First-principles data

| formula | symmetry | case | theory | remark | result |
|---|---|---|---|---|---|
| rutile SnO2 | P4_2/mnm, No. 136 | Mg incorporated on the Sn sublattice, net spin 1 μB at charge -1 and 0 μB at charge -2 | r²SCAN | from an extrapolated curve; such barriers missed their lab check, and real ones can be far lower | nonradiative electron capture barrier in the Marcus approximation, charge state -1 before capture 0.41 eV; classical activation energy for hole capture at charge -2, from the CC diagram 0.03 eV; Marcus barrier for hole capture in charge state -2 0.02 eV |
| gallium zinc oxide (amorphous, 2 Ga per 1 Zn) | - | O atom (bonded to 2 Ga and 1 Zn; 2.10 Å from the defect) at an O vacancy holding two H (charge +2; as one H on metal and a hydroxyl; the missing O was bonded to 2 Ga and 1 Zn; nearest metals Ga at 1.7 Å, Zn at 2.0 Å, Ga at 2.5 Å, Zn at 2.9 Å and Ga at 3.1 Å) | r²SCAN | such values missed their lab check; a learned potential made the glass; includes a lasting rearrangement of the glass | ¹⁷O QCC (C_Q) 3.82 MHz; asymmetry parameter η of the electric field gradient tensor 0.53 |